Calculated properties

Crystal  Symmetry  Functional  Calculated energy gap [eV]
ordered Mg₀.₅Hg₀.₅Te  I4̄2d  DD-RSH-CAM with spin-orbit coupling  1.66